{"compound": "C3 Hf1 Li2 N6", "space_group": "R-3c", "method": "HSE", "theoretical electronic band gap [eV]": 3.86}